Cd1 O6 Pb2 Te1 in R-3 was studied in r2SCAN meta-GGA, where its electronic contribution to the dielectric constant equals 5.25, its lowest optical phonon frequency at Γ equals 67 cm-1 and its maximum zone-center phonon frequency with LO-TO splitting equals 701 cm-1.